DFT results

amorphous InGaZnO4 of low density (4.75 g/cm³), Ga atom (bonded to 4 O; 3.39 Å from the defect) at an O vacancy (charge +2; the missing O was bonded to 1 In and 2 Zn; nearest metals In at 2.3 Å, Zn at 2.5 Å, Zn at 2.8 Å, Ga at 3.2 Å and Ga at 3.4 Å); HSE06 on r2SCAN geometries (remark: such values missed their lab check; a learned potential made the glass); ⁷¹Ga C_Q: 25.9 MHz